{"compound": "HfPtS2Te2", "system": "sheet, +3% uniaxial strain in its plane, at right angles to a shortest lattice vector", "method": "optB86b-vdW", "strain energy E_s [meV/atom]": 3.198, "uniaxial stress as force per unit width (positive for tension) [N/m]": 0.965}
{"compound": "BaCaSb4", "space_group": "Pm, #6", "system": "+0.8% biaxial strain in the (001) plane", "method": "GGA-PBEsol", "strain energy E_s [meV/atom]": 0.746, "mean in-plane stress σ_∥ (positive = tensile) [GPa]": 0.469}